Ga3Al2N4P (Cm), neutral antisite phosphorus on the gallium sublattice (site 3 of 3), 30-atom cell, from the pure elements by PET-OMat-S (machine-learned potential) -> formation energy E_f 2.37 eV